Within r2SCAN+U and HSE06, Ba2 Co1 La2 O12 Te2 [#148] is found to have a strongest infrared line wavenumber of 369 1/cm, an absolute infrared intensity of the most intense band of 4017 km/mol, a ΣI_IR of 13321 km/mol and an ω<sub>LO</sub>,max of 725 1/cm.